Q: What does r²SCANh give for AuGaO2 [P63/mmc]?
A: The calculated least direct gap is 2.74 eV, the calculated band gap with spin-orbit coupling is 0.93 eV, the density is 10.39 g/cm³ and the energy above competing phases is 0 meV/atom.

Task: estimate the DFT-HSE06 result for BaVO2(PO4) [P21/c].
Answer: calculated least direct gap 4.19 eV